DFT results

compound  space group  case  theory  remark  result
Gd$_{2}$SiMoO$_{8}$  I$\bar{4}$, #82  +1.5% biaxial strain in the (001) plane, other dimensions held  DFT (PBEsol)  -  mean distance to the nearest neighbour 1.838 Å; shortest distance from O to its first shell of neighbours 1.680 Å; longest distance from O to its first shell of neighbours 1.786 Å
InGa$_{3}$N$_{3}$As  P3m1, #156  +2.4% uniaxial strain along [0001], other dimensions held  DFT (PBEsol)  -  mean distance to the nearest neighbour 2.051 Å; shortest distance from As to its first shell of neighbours 2.359 Å; longest distance from As to its first shell of neighbours 2.568 Å
Ti$_{2}$Pt$_{3}$Se$_{10}$  P$\bar{3}$m1, #164  -1.5% biaxial strain in the (11-20) plane, other dimensions held  PBE+D3(BJ)  -  mean distance to the nearest neighbour 2.520 Å; shortest distance from Ti to its first shell of neighbours 2.559 Å; longest distance from Ti to its first shell of neighbours 2.587 Å
AuInO$_{2}$  R$\bar{3}$m, #166  -  DFT (PBEsol)  doubtful  mean distance to the nearest neighbour 2.072 Å; lattice constant c 18.51 Å; mean distance from the Au site to its 2 nearest neighbours 2.036 Å
BiSbS3  C2  +3.6% biaxial strain in the (100) plane, other dimensions held  DFT (PBE)  -  mean distance to the nearest neighbour 2.536 Å; shortest distance from Bi to its first shell of neighbours 2.611 Å; longest distance from Bi to its first shell of neighbours 2.638 Å
gamma-Mg$_{2}$GeO$_{4}$  -  +2% biaxial strain in the (110) plane, other dimensions held  DFT (PBEsol)  -  mean distance to the nearest neighbour 1.887 Å; shortest distance from O to its first shell of neighbours 1.804 Å; longest distance from O to its first shell of neighbours 1.808 Å
β-Si$_{3}$N$_{4}$  -  +2.25% uniaxial strain along [0001], other dimensions held  DFT (PBE)  -  mean distance to the nearest neighbour 1.750 Å; shortest distance from N to its first shell of neighbours 1.748 Å; longest distance from N to its first shell of neighbours 1.769 Å
RhPt  R$\bar{3}$m, #166  +3.38% shear strain between [0001] and [11-20]  DFT (PBEsol)  -  mean distance to the nearest neighbour 2.682 Å; shortest distance from Rh to its first shell of neighbours 2.682 Å; longest distance from Rh to its first shell of neighbours 2.757 Å
Mo$_{2}$SSe$_{2}$Te  Pm, #6  -3% uniaxial strain along [010], other dimensions held  r2SCAN+D3(BJ)  -  mean distance to the nearest neighbour 2.505 Å; shortest distance from S to its first shell of neighbours 2.402 Å; longest distance from S to its first shell of neighbours 2.431 Å
CaB$_{6}$  Pm$\bar{3}$m, #221  on the lattice of BaB6  DFT (PBEsol)  -  mean distance to the nearest neighbour 1.929 Å; mean distance from the Ca site to its 24 nearest neighbours 3.129 Å
LaNbO$_{4}$  P2/c, #13  on the lattice of YNbO4  DFT (PBEsol)  -  mean distance to the nearest neighbour 1.953 Å; mean distance from the La site to its 8 nearest neighbours 2.374 Å
Cs$_{2}$CrCl$_{4}$  I4/mmm, #139  +2% biaxial strain in the (001) plane, other dimensions held  DFT (PBEsol)  -  mean distance to the nearest neighbour 2.745 Å; shortest distance from Cr to its first shell of neighbours 2.390 Å; longest distance from Cr to its first shell of neighbours 2.567 Å